crystal & space group & case & functional & result \\
\hline
Ru₂ZnCa₂ & C2/m & - & DFT (PBEsol) & volume 20.1 Å³ per atom \\
Sc3AgAl2 & P4/mmm & - & SevenNet-l3i5 (machine-learned potential) & bulk modulus 74 GPa \\
As₂Te₅ & Fdd2 & - & SCAN+rVV10 & volume 38.5 Å³ per atom \\
Al₃InPSb₃ & Pmm2 & - & PET-OMat-S (machine-learned potential) & shear modulus (Hill average) 26.58 GPa; Young's modulus (Hill average) 67.97 GPa; Poisson's ratio (Hill average) 0.279; Vickers hardness (empirical estimate) 4.014 GPa; longitudinal speed of sound in a polycrystal 4.515 km/s; transverse speed of sound in a polycrystal 2.502 km/s \\
PbGaAlTe4 & P4/nbm & - & HSE06 hybrid DFT & density 5.983 g/cm³; mean distance to the nearest neighbour 2.744 Å; lattice constant a 8.197 Å; lattice constant c 6.727 Å; mean distance from the Te site to its 2 nearest neighbours 2.640 Å \\
Nb₂TaTi & Pmmm & - & MS-PBEl & formation energy 0.04 eV per atom \\
CaMg2P2O8 & P-3 & - & HSE06 hybrid DFT & computed band gap 6.81 eV \\
cubic MgO₂ & - & biaxially strained by -1.5% in the (001) plane & GAM & lowest optical phonon at the zone centre (negative if imaginary) 223.8 cm⁻¹ \\
BiAu₃Te₄ & C2/m & - & DFT (PBEsol) & density of states within about 0.2 eV of the Fermi level 0.355 states/eV per atom \\
Al₂GaIn₃N₆ & P3m1 & - & HSE06 hybrid DFT & lattice constant a 3.325 Å; lattice constant c 16.34 Å; density 5.862 g/cm³; mean distance to the nearest neighbour 1.974 Å \\
ZnCd₂MgTe₄ & Amm2 & - & DFT (PBEsol) & bulk modulus 42 GPa \\
ZnAl2SnN4 & I-4 & - & PET-OMAD-S (machine-learned potential) & elastic constant C44 121.5 GPa; Poisson's ratio (Hill average) 0.285; longitudinal speed of sound in a polycrystal 7.381 km/s; transverse speed of sound in a polycrystal 4.046 km/s; elastic Debye temperature 589.2 K \\
TiSi₂C₃ & P3m1 & - & r2SCAN meta-GGA & lowest optical phonon at the zone centre (negative if imaginary) 141.9 cm⁻¹; mean lattice thermal conductivity at 300 K 135.7 W/(m K); lattice thermal conductivity across the c axis at 300 K 169.9 W/(m K); lattice thermal conductivity along the c axis at 300 K 67.13 W/(m K); mean lattice thermal conductivity at 300 K with a single isotope of each element 154.8 W/(m K) \\
KGeH₃ & R3m & - & DD-r2SCANH & computed smallest direct gap 3.158 eV \\
MoW₅N₆ & P6̄m2 & - & rev-vdW-DF2 & density of states within about 0.4 eV of the Fermi level 0.518 states/eV per atom \\
RhPt2NiAl4 & Cmmm & - & DFT (PBEsol) & bulk modulus 196 GPa \\